Within r²SCAN, a neutral Si vacancy defect (v_Si) (3-fold site) in LaPtSi2 (space group Cmcm, No. 63) (32-atom supercell, referenced to the pure elements) is found to have an E_form of 1.68 eV.
A neutral Zr-on-Ge antisite (Zr_Ge) in Zr3Ge (space group P1, No. 1) (32-atom supercell, Zr-rich conditions) was studied in AM05 (remark: doubtful: it includes the strain energy of another functional's geometry), where its E_form equals 0.79 eV.
A neutral Mg vacancy defect (v_Mg) (12-fold site) in Mg2ZrRh (space group P4mm, No. 99) (32-atom supercell, referenced to the pure elements) was studied in r²SCAN, where its E_form equals 1.46 eV.
A neutral Ge-on-Te antisite (Ge_Te) (next to 2 Ag, 1 Ge and 3 Sn) in Ag2Sn3GeTe6 (space group P-1, No. 2) (36-atom supercell, referenced to the pure elements) was studied in GGA-PBEsol, where its E_form equals 1.19 eV.
A neutral Rh-on-Co antisite (Rh_Co) in Y2RhCoC (space group P4/mmm, No. 123) (30-atom supercell, referenced to the pure elements) was studied in GGA-PBEsol, where its E_form equals -0.03 eV.
A neutral Ti vacancy defect (v_Ti) (next to 12 Fe, 1 Pt and 3 Ti) in Ti3Fe8Pt (space group P3m1, No. 156) (36-atom supercell, referenced to the pure elements) was studied in GGA-PBEsol, where its E_form equals 4.09 eV.
Within MS-PBEl, a neutral S-on-Se antisite (S_Se) in ZrSSe (space group P2/m, No. 10) (24-atom supercell, referenced to the pure elements) (remark: doubtful: it includes the strain energy of another functional's geometry) is found to have an E_form of -0.36 eV.
Within r²SCAN, a neutral Ca vacancy defect (v_Ca) in CaZn4Si3 (space group P4/mmm, No. 123) (32-atom supercell, referenced to the pure elements) is found to have an E_form of 2.49 eV.
Within MACE-MPA-0 (machine-learned potential), a neutral Ga-on-Al antisite (Ga_Al) (site 1 of 2) in In3GaAl2As6 (space group Cm, No. 8) (36-atom supercell, referenced to the pure elements) is found to have an E_form of 0.26 eV.
A neutral Nb vacancy defect (v_Nb) (site 3 of 3) in Nb3Mo4 (space group R3m, No. 160) (28-atom supercell, Mo-rich conditions) was studied in r²SCAN, where its E_form equals 3.88 eV.
A neutral Ge vacancy in La2Ni2GeSi (space group P-6m2) (24-atom cell, from the pure elements) was studied in MS1 (remark: doubtful: it includes the strain energy of another functional's geometry), where its E_form equals 2.77 eV.
Within r²SCAN+SOC, a neutral C-on-Si antisite (C_Si) in Ge3SiC (space group C2/m, No. 12) (30-atom supercell, referenced to the pure elements) (remark: doubtful: it includes the strain energy of another functional's geometry) is found to have an E_form of 0.81 eV.